Calculated properties

At the transition-state theory on rev-vdW-DF2//r2SCAN+rVV10 level, the reaction O-H* + APTES → O-Si(OEt)2(C3H8N)* + EtOH (APTES = (3-aminopropyl)triethoxysilane) on a-Al₂O₃ with an OH site density of 7.2 sites/nm² (1.11 nm² cell, gas at 10 Pa) (remark: not checked against measurements; one patch of a glass that a learned potential made; the slab has a lower form) shows an Arrhenius activation energy for product desorption into the gas phase at 250 °C of 0.87 eV and a base-10 logarithm of the product desorption rate constant in s⁻¹ at 250 °C of 8.8.
At the transition-state theory on rev-vdW-DF2//r2SCAN+rVV10 level, the reaction C2H3O2* + H* → AcOH at a full inhibitor layer of acetic acid (bound by AcOH + NH2* → C2H3O2* + NH3; 4.3 per nm²) on a-Si₃N₄ slab terminated by NH₂ (4.3 nm⁻²) and NH (4.3 nm⁻²) (1.16 nm² cell) (remark: r2SCAN+rVV10 missed its lab check on layers' densities and losses; its edge-sharing tetrahedra may be unusually reactive; one patch of a glass that a learned potential made; the slab has a lower form) shows an Arrhenius activation energy for product desorption into the gas phase at 250 °C of 1.92 eV and a base-10 logarithm of the product desorption rate constant in s⁻¹ at 250 °C of -0.2.
According to transition-state theory on rev-vdW-DF2//r2SCAN+rVV10, the reaction Mo(CO)6 → Mo(CO)5* + CO at a full inhibitor layer of 1,3-dimethylimidazol-2-ylidene (bound by IMe + H* → C5H9N2*; 0.7 per nm²) on amorphous SiO2 with 4.1 OH per nm² (1.45 nm² cell, gas at 10 Pa) (remark: not checked against measurements; one patch of a glass that a learned potential made; the slab has a lower form; with estimated vibrations) has an Arrhenius activation energy for product desorption into the gas phase at 250 °C of 0.11 eV and a base-10 logarithm of the product desorption rate constant in s⁻¹ at 250 °C of 12.5.
According to transition-state theory on rev-vdW-DF2//r2SCAN+rVV10, the reaction [C4H3S]* + Ru(tmm)(CO)3 → [C4H3S]Ru(tmm)(CO)2* + CO (Ru(tmm)(CO)3 = tricarbonyl(trimethylenemethane)ruthenium) at a full inhibitor layer of thiophene (bound by thiophene → C4H3S* + ½ H2; 3.9 per nm²), less one molecule per cell, on TiN (100), bare (1.78 nm² cell, gas at 10 Pa) (remark: not checked against measurements; other bonds change too; with estimated vibrations) has an Arrhenius activation energy for product desorption into the gas phase at 250 °C of 0.34 eV and a base-10 logarithm of the product desorption rate constant in s⁻¹ at 250 °C of 10.7.
At the transition-state theory on ωB97M-V//r2SCAN+rVV10 level, the reaction C4H9O2* + H2O → C4H10O2 + OH* at a full inhibitor layer of butanal (bound by butanal + H* → C4H9O*; 3.0 per nm²) on hydroxylated m-ZrO₂(1̄11) with 4.5 × 10¹⁴ bridging OH/cm² (1.33 nm² cell, gas at 10 Pa) (remark: r2SCAN+rVV10 missed its lab check on layers' densities and losses) shows an Arrhenius activation energy for product desorption into the gas phase at 250 °C of 1.52 eV and a base-10 logarithm of the product desorption rate constant in s⁻¹ at 250 °C of 4.2.
At the transition-state theory on r2SCAN+rVV10 level, the reaction O-H* + MoCl5 → O-MoCl4* + HCl at a full inhibitor layer of bis(dimethylamino)dimethylsilane (bound by SiMe2(NMe2)2 + H* → SiC4H12N* + C2H7N; 1.4 per nm²) on Cu2O(100) with 5.6 bridging OH per nm² (a model of copper's native oxide) (1.43 nm² cell, gas at 10 Pa) (remark: not checked against measurements; with estimated vibrations) shows an Arrhenius activation energy for product desorption into the gas phase at 400 °C of 0.41 eV, a log10 of the prefactor of desorption of the gaseous product in s⁻¹ at 400 °C of 15.5 and a base-10 logarithm of the product desorption rate constant in s⁻¹ at 400 °C of 12.4.
At the transition-state theory on HSE06-D3(BJ)//r2SCAN+rVV10 level, the reaction C6H5S* + H2O → PhSH + OH* at a full inhibitor layer of benzenethiol (bound by PhSH + OH* → C6H5S* + H2O; 4.2 per nm²) on a-HfO₂ with an OH site density of 6.7 sites/nm² (1.19 nm² cell, gas at 10 Pa) (remark: r2SCAN+rVV10 missed its lab check on layers' densities and losses; one patch of a glass that a learned potential made; with estimated vibrations) shows an Arrhenius activation energy for product desorption into the gas phase at 250 °C of 0.83 eV and a base-10 logarithm of the product desorption rate constant in s⁻¹ at 250 °C of 8.9.
According to transition-state theory on r2SCAN+rVV10, the reaction Ru(tmm)(CO)3 → Ru(tmm)(CO)2* + CO (Ru(tmm)(CO)3 = tricarbonyl(trimethylenemethane)ruthenium) at a full inhibitor layer of trimethoxy(propyl)silane (bound by Si(nPr)(OMe)3 + H* → SiC5H13O2* + CH4O; 1.6 per nm²) on a-Ta₂O₅ with an OH site density of 4.7 sites/nm² (1.27 nm² cell, gas at 10 Pa) (remark: not checked against measurements; one patch of a glass that a learned potential made; the slab has a lower form; with estimated vibrations) has an Arrhenius activation energy for product desorption into the gas phase at 250 °C of 0.24 eV, a log10 of the prefactor of desorption of the gaseous product in s⁻¹ at 250 °C of 14.3 and a base-10 logarithm of the product desorption rate constant in s⁻¹ at 250 °C of 12.0.